When a nearest-neighbor Lu_{Hf}–Ti_{Hf} pair in monoclinic hafnium dioxide (charge 0, spin 1/2, about C1 symmetry, nucleus: Hf with 7 O at 2.04 to 2.23 Å, 2.23 Å from the atom with the most spin) is calculated with HSE, the local spin population from Voronoi analysis is -0.010 electrons, the spin-up minus spin-down p occupation in the atom's PAW sphere is -0.001 electrons and the d-projected spin magnetization within the atom's PAW sphere is -0.010 electrons.